Simulation summary

crystal & space group & system & functional & remark & result \\
\hline
amorphous 1:1:2 indium-gallium-zinc oxide & - & In atom (bonded to 5 O at 2.05 to 2.20 Å), defect-free, quenched sample 1 & HSE06 on r2SCAN geometries & such values missed their lab check, which had only other elements; a learned potential made the glass & quadrupole coupling C_Q of ¹¹⁵In 108 MHz \\
aqueous Ga-O scission with F⁻ as the etching species (Ga(OH)F(H$_2$O)-OGa(OH)$_2$(H$_2$O) cluster for Ga$_2$O$_3$) & - & 3 further explicit waters, etchant at 1 mol/L, a path on which the metal first binds the new group & PBE0-D3(BJ)/SMD//B3LYP-D4 & this method missed its lab check; includes the metal's uptake of water; the metal may hold too few waters; forms with a further bridge, which can be much lower, were left out & Gibbs energy of the reactant complex relative to the separated reactants (25 °C) -8.7 kJ/mol; Gibbs energy of the first transition state relative to the separated reactants (Ga-F forms and H transfer, 25 °C) 1.3 kJ/mol; Gibbs energy of the intermediate relative to the separated reactants (with the bond whole and a new group other than water on the metal, 25 °C) -15.2 kJ/mol; Gibbs energy of the second transition state relative to the separated reactants (Ga-O breaks, 25 °C) 4.6 kJ/mol; Gibbs energy of the product complex relative to the separated reactants (25 °C) -14.0 kJ/mol \\
an isolated pair of neutral Sb and Hf atoms & - & lowest electronic state found, head-on collision, by centre-of-mass energy & scalar-relativistic PBE0 & not checked against measurements & distance of closest approach (at 300 eV) 0.985 Å; distance of closest approach (at 1000 eV) 0.737 Å; distance of closest approach (at 3000 eV) 0.543 Å \\
3C-SiC & F$\bar{4}$3m, no. 216 & vacancy-mediated oxygen diffusion on the carbon sublattice, path: the lowest for long-range travel, charge +2 & r2SCAN & a rival form or path lies close; not checked against measurements & migration volume (positive if pressure raises the barrier) 4.8 Å³; slope of the migration barrier with tensile biaxial strain in the (001) plane (minimum over orientations) -204 meV/%; slope of the migration barrier with tensile biaxial strain in the (001) plane (maximum over orientations) -20 meV/%; slope of the migration barrier with tensile strain under uniaxial stress along [110] (minimum over orientations) -165 meV/%; slope of the migration barrier with tensile strain under uniaxial stress along [110] (maximum over orientations) 130 meV/% \\
thiophene adsorbed on a free monolayer of MoS2 & - & coverage 0.72 per nm², intact & RPBE-D3//r2SCAN+rVV10 & not checked against measurements & adsorption energy (negative if bound) -0.49 eV \\
amorphous Ga$_2$O$_3$ & - & Ga atom (bonded to 4 O; 3.55 Å from the defect) at interstitial H (charge -1; as a hydroxyl; nearest metals Ga at 2.5 Å, Ga at 2.5 Å, Ga at 2.6 Å, Ga at 2.7 Å and Ga at 2.7 Å) & LAK on r2SCAN geometries & such values missed their lab check; a learned potential made the glass; metals trap two of the electrons, and in HSE06 such forms are almost never as stable as charge +1; includes a lasting rearrangement of the glass & quadrupole coupling C_Q of ⁷¹Ga 11.6 MHz \\
gas-phase ion-pair formation e⁻ + (SiMeCl2)2 → CH3SiCl2SiCl2CH2⁺ (rearranged) + H⁻ + e⁻ & - & parent molecule: 1,1,2,2-tetrachloro-1,2-dimethyldisilane & CCSD(T)//ωB97X-D3(BJ) & not checked against measurements & thermochemical threshold energy at 0 K 9.43 eV \\
freestanding nanosheet of polar Pmn2_1-phase HfO$_2$ with (101) faces and 5 cation layers & - & indexed on a 3.4 × 5.1 × 3.8 Å cell, bare, faces named by its polarization as cut & HSE06 on r2SCAN+rVV10 geometries & not checked against measurements; the film left that phase as it relaxed, and what it became depends on the search; the k-mesh can miss a band edge & ionisation energy (polarization's positive face) 8.19 eV; ionisation energy (polarization's negative face) 8.23 eV; electron affinity (polarization's positive face) 2.88 eV; electron affinity (polarization's negative face) 2.92 eV; calculated band gap (counting any surface states) 5.31 eV \\
β-Si$_3$N$_4$ & - & carbon-for-nitrogen substitution paired with an interstitial oxygen atom, charge +2, spin 1/2, on the N site with 3 Si at a mean 1.73 Å, about C1 symmetry, nucleus: Si with 4 N at 1.71 to 1.94 Å, 2.79 Å from the atom with the most spin & HSE06 & the isotropic part lacks core polarization & principal ²⁹Si hyperfine value (smallest in size) -52.1 MHz; principal ²⁹Si hyperfine value (middle in size) -52.5 MHz; principal ²⁹Si hyperfine value (largest in size) -66.0 MHz \\
dissociative electron ionisation of an isolated MnOCl molecule giving neutral MnO, Cl⁺ and 2 outgoing electrons & - & - & r2SCAN-D4//ωB97X-D3(BJ) & not checked against measurements & thermochemical threshold energy at 0 K 16.55 eV \\
gas-phase dissociative electron attachment e⁻ + SeMe(CF3) → Se(CF3) + CH3⁻ & - & - & r2SCAN-D4//ωB97X-D3(BJ) & not checked against measurements & thermochemical threshold energy at 0 K 2.77 eV \\
hexagonal wurtzite Al$_{0.67}$Sc$_{0.33}$N(0001) slab between the Ti-terminated (111) surfaces of two TiN electrodes shorted together & - & 8 cation planes thick, ordered alloy with zigzag chains of the rarer cation, rock-salt TiN strained to fit the film, abrupt single-domain model, with 1/3 N removed for each outermost cation at its top interface, polarized toward the top interface, planes counted from the interface that the polarization points away from & r2SCAN+rVV10 & not checked against measurements; the electrode is strained by up to 5.6% & density of states at the Fermi level in cation plane 1 0.050 per eV per cation; density of states at the Fermi level in cation plane 2 0.0074 per eV per cation; density of states at the Fermi level in cation plane 3 0.00082 per eV per cation; density of states at the Fermi level in cation plane 4 0.00014 per eV per cation; density of states at the Fermi level in cation plane 5 0.00037 per eV per cation; density of states at the Fermi level in cation plane 6 0.0013 per eV per cation \\
clean Si(001)-2×1, strained by −3.0% in its plane & - & reaction Pb (adatom) + Si (top layer) → Pb (top layer) + Si (adatom) (an adatom's exchange into the top layer), 2.22 nm² cell & r2SCAN+rVV10 & - & zero-point correction to the reaction energy -0.01 eV \\
gas-phase ion-pair formation e⁻ + GeMe3(StBu) → GeMe3⁺ + StBu⁻ + e⁻ & - & - & PBE0-D3(BJ)//ωB97X-D3(BJ) & not checked against measurements & thermochemical threshold energy at 0 K 7.67 eV \\
OH⁻-induced splitting of the B–O bond in the borosilicate glass model B(OH)F-OSi(OH)$_3$ under aqueous conditions & - & 3 further explicit waters, etchant at 1 mol/L, associative path & r2SCAN-D4/SMD//B3LYP-D4 & this method missed its lab check & Gibbs energy barrier at 25 °C (largest rise from the reactants or any minimum reached first) 59.1 kJ/mol; log10 of the Eyring rate per bond in s⁻¹ (25 °C, 1 mol/L of etchant) 2.4 \\
Si(100)-(2×1), with one NH2 and one H on each dimer, and every NH2 on the same side of the row & - & recoil ejection of H from the surface, kick along the outward normal to the H atom, which has 1 H-N bond to the surface and is outermost, 1.18 nm² cell at 0 K & r2SCAN molecular dynamics & this method missed its lab check on differences between elements' cohesive energies; from the kinematics of one elastic head-on hit from behind, so not a sputtering threshold & minimum He ion energy to give the threshold recoil 8.25 eV; minimum Ne ion energy to give the threshold recoil 29.3 eV; minimum Ar ion energy to give the threshold recoil 55.2 eV; minimum Kr ion energy to give the threshold recoil 113 eV; minimum Xe ion energy to give the threshold recoil 175 eV; minimum electron energy to give the threshold recoil 2.43 keV \\